## Hg4SSeTe2 (I-42m), +2.4% uniaxial strain along [110]
BEEF-vdW results
remark: without LO-TO splitting
top zone-centre optical mode: 198 cm-1

## Ti2PdB2 (Cmmm)
SevenNet-0 (machine-learned potential) results
remark: doubtful: it relaxed to a cell whose proportions differ from the given one's by over 8%; without LO-TO splitting
top zone-centre optical mode: 736 cm-1

## magnesium cadmium zinc selenide (MgCd2Zn2Se5) (Imm2)
PBEsol results
remark: without LO-TO splitting
top zone-centre optical mode: 316 cm-1

## Cd5Se3Te2 (Imm2)
PET-OMAD-S+D3(BJ) (machine-learned potential) results
remark: without LO-TO splitting
top zone-centre optical mode: 199 cm-1